1. Mg-In compound MgIn2 (space group Cmmm): HSE06 density of electronic states g(E) within roughly 0.4 eV on either side of the Fermi level 0.382 states/eV per atom
2. BaBiAsO6 (space group P312): PBEsol Voigt–Reuss–Hill shear modulus 38.33 GPa, Young's modulus (Voigt–Reuss–Hill average) 100.9 GPa, C11 189.1 GPa, C12 97.42 GPa, C13 49.25 GPa
3. PoCl (space group C2/m): rVV10 volume per atom 31 Å³ per atom
4. tetragonal CaWO4, shear strain of +2.25% between the [110] and [001] directions: r2SCAN frequency of the lowest Γ-point optical mode (negative values denote imaginary frequencies) 84.46 1/cm
5. Mg-Ga-Bi compound MgGaBi (space group F-43m): mBJ theoretical band gap 0.4 eV
6. SrRhSi3 (space group I4mm): PBEsol ρλ perpendicular to the c-axis 17.67 10⁻¹⁶ Ω m², out-of-plane (c-axis) ρλ product 14.16 10⁻¹⁶ Ω m², isotropic Poisson ratio (VRH) 0.291, isotropic aggregate VP 5.861 km s⁻¹, vt (polycrystal) 3.183 km s⁻¹, Debye temperature (elastic) 405.3 K
7. BiInSb2S6 (space group Cm), at 2 GPa: HSE06+D3(BJ) (remark: without LO-TO splitting) ω_max(Γ) 319 1/cm
8. Ta-Rh-Cu compound TaRhCu2 (space group I-4m2): MACE-MPA-0 (machine-learned potential) C44 90.28 GPa, isotropic Poisson ratio (VRH) 0.347
9. palladium platinum silicide (PdPtSi2) (space group Pmc21): r2SCAN density of electronic states g(E) within roughly 0.2 eV on either side of the Fermi level 0.256 states/eV per atom
10. molybdenum tungsten oxide (MoWO6) (space group P4/n): HSE06 (remark: without LO-TO splitting) ω_max(Γ) 1090 1/cm
11. AlBNP (space group Pmc21), +1% (001) biaxial strain: HSE06 theoretical minimum direct band gap 1.825 eV
12. Ta-Al-Sn compound TaAlSn (space group Imma): WC compression modulus 98 GPa